According to PBE0, Sb$_2$Se$_2$Te (R3m) (ε$_{biax}$ = +3% in the (0001) plane, all other strains zero) (remark: doubtful: the step to a band edge, which was taken from another method's bands, may not hold here) has a calculated band gap of 0.73 eV. According to PET-OMAD-S (machine-learned potential), V$_3$Nb$_2$Ta$_2$N$_7$ (C2/m) ((001)-plane biaxial strain: +1.2%) has an energy relative to the unstrained cell of 2.772 meV/atom and a mean in-plane stress, positive in tension of 3.899 GPa. According to PBE+D3(BJ), Zn$_5$Ca (P6/mmm) has a density of states within about 0.2 eV of the Fermi level of 0.344 states/eV per atom. According to DFT (PBEsol), AlGaO$_3$ (Cm) has a shortest distance from O to its first shell of neighbours of 1.776 Å and a longest distance from O to its first shell of neighbours of 2.046 Å. According to DFT (PBE), orthorhombic barium titanium oxide ((100)-plane biaxial strain: +2.4%) has a longest distance from Ti to its first shell of neighbours of 1.983 Å and a strain normal to the (100) plane of -1.649 %. According to GFN1-xTB (tight binding), Mo$_2$WTaSe$_8$ (Pmm2) (remark: without LO-TO splitting) has a top optical phonon of 297 cm-1. According to DFT (LDA), potassium hexachloroniobate(V) (F$\bar{4}$3m) ((001)-plane biaxial strain: +0.8%) has a lowest optical phonon at the zone centre (negative if imaginary) of -35.08 cm⁻¹. At the PBE+D3(BJ) level, ordered Hf$_{0.5}$Zr$_{0.5}$TaSe$_4$ (P2/m) shows a mean distance from the Se site to its 3 nearest neighbours of 2.635 Å. According to DFT (PBEsol), ZrHfO4 (I41/a) (remark: doubtful) has a hole mass (harmonic mean over directions) of 1.601 m_e. According to WC, ordered Zr$_{0.5}$Ti$_{0.5}$O$_2$ (I$\bar{4}$m2) ((001)-plane biaxial strain: +1.5%) has a volume of 12.9 Å³/atom. According to DFT (r2SCAN), MoTiCSi (R3m) has a lattice constant a of 3.074 Å, a lattice constant c of 19.14 Å, a density of 5.850 g/cm³ and a mean distance to the nearest neighbour of 2.245 Å. According to DFT (r2SCAN), IrTaSi$_2$ (Pmn2$_1$) ((001)-plane biaxial strain: +3%) has a calculated band gap of 0.00 eV. According to DFT (LDA), ordered MoS$_{1.5}$Te$_{0.5}$ (P$\bar{6}$m2) ((0001)-plane biaxial strain: -1%) has an energy relative to the unstrained cell of 2.754 meV/atom and a mean in-plane stress, positive in tension of -2.421 GPa. At the PET-OMAD-S+D3(BJ) (machine-learned potential) level, GaAlNP (P3m1) shows a volume of 14.6 Å³/atom. At the PBE+U level, Rb2Li3NiO4 (Ibam) shows a volume of 13.9 Å³/atom. At the SevenNet-0 (machine-learned potential) level, HgZnSTe (P3m1) (at 4.5 GPa) shows a volume of 25.6 Å³/atom.